DFT results

Q: What does TPSS give for tetragonal Ta<sub>8</sub>BC<sub>3</sub> (P422)?
A: The electronic density of states near the Fermi level (within about 0.4 eV) is 0.426 states/eV per atom.

Q: What does PBEsol give for W<sub>Mo</sub> in alpha-molybdenum digermanide (25% W)?
A: The electronic density of states near the Fermi level (within about 0.4 eV) is 0.144 states/eV per atom.

Task: estimate the r2SCAN+rVV10 result for the scandium tantalum ruthenium silicide ScTaRu2Si2 (Pmn21, #31).
Answer: electronic density of states near the Fermi level (within about 0.4 eV) 0.443 states/eV per atom

Task: estimate the PBE result for V<sub>Si</sub><sup>0</sup> in tetragonal HfCo<sub>2</sub>Si<sub>2</sub> (I4/mmm) (under -1.5% of biaxial strain in the (001) plane (on the ordered crystal's own axes), 25-atom cell).
Answer: electronic density of states near the Fermi level (within about 0.4 eV) 0.708 states/eV per atom

Q: What does PBE give for N<sub>i</sub><sup>0</sup> in rhombohedral Nb<sub>2</sub>CO (R-3m) (28-atom cell)?
A: The electronic density of states near the Fermi level (within about 0.4 eV) is 0.312 states/eV per atom.

Q: What does LDA give for O<sub>C</sub> in trigonal CrMo<sub>3</sub>CN<sub>3</sub> (P3m1) (1 in 4)?
A: The electronic density of states near the Fermi level (within about 0.4 eV) is 0.506 states/eV per atom.

Q: What does PBEsol give for V<sub>Cu</sub><sup>0</sup> in trigonal Al<sub>2</sub>CuNiPt (P3m1) (30-atom cell)?
A: The electronic density of states near the Fermi level (within about 0.4 eV) is 0.460 states/eV per atom.

Q: What does PBEsol give for cubic Zn<sub>8</sub>Au<sub>7</sub>Ag (Pm-3m)?
A: The electronic density of states near the Fermi level (within about 0.4 eV) is 0.230 states/eV per atom.

Q: What does vdW-DF-C09 give for a neutral In-on-Pt antisite (12-fold site) in Pt5InPb (P4/mmm) (28-atom cell)?
A: The electronic density of states near the Fermi level (within about 0.4 eV) is 0.413 states/eV per atom.

Q: What does SCAN give for orthorhombic W<sub>2</sub>GeSiO<sub>8</sub> (Cmmm)?
A: The electronic density of states near the Fermi level (within about 0.4 eV) is 0.071 states/eV per atom.

Task: estimate the PBE result for Ti<sub>Nb</sub> (site 2 of 3) in rhombohedral Nb<sub>3</sub>TaC<sub>3</sub> (R3m) (under +1.5% of biaxial strain in the (0001) plane (on the ordered crystal's own axes), 1 in 12).
Answer: electronic density of states near the Fermi level (within about 0.4 eV) 0.450 states/eV per atom

Q: What does SCAN give for trigonal Ga<sub>2</sub>InAs<sub>2</sub>Sb (P3m1)?
A: The electronic density of states near the Fermi level (within about 0.4 eV) is 0.030 states/eV per atom.

Q: What does PBEsol give for a neutral Ta vacancy (site 1 of 3) in HfTa2C3 (P-3m1) (48-atom cell)?
A: The electronic density of states near the Fermi level (within about 0.4 eV) is 0.277 states/eV per atom.

Task: estimate the LDA (VWN) result for tetragonal CoPdSi<sub>4</sub> (P4/mmm).
Answer: electronic density of states near the Fermi level (within about 0.4 eV) 0.230 states/eV per atom

Task: estimate the r2SCAN+D3(BJ) result for Sn<sub>Tl</sub> in B2 TlMg (Pm-3m) (25% Sn).
Answer: electronic density of states near the Fermi level (within about 0.4 eV) 0.380 states/eV per atom

Q: What does PBEsol give for Ag<sub>Ni</sub> (site 2 of 3) in tetragonal Ni<sub>3</sub>PdFe<sub>2</sub>Ru<sub>2</sub> (P4mm) (16.7% Ag)?
A: The electronic density of states near the Fermi level (within about 0.4 eV) is 1.238 states/eV per atom, the DOS spin polarization near E<sub>F</sub> is -23.01 %, the cell spin magnetic moment is 15.53 Bohr magnetons and the highest spin moment of any atom is 2.893 Bohr magnetons.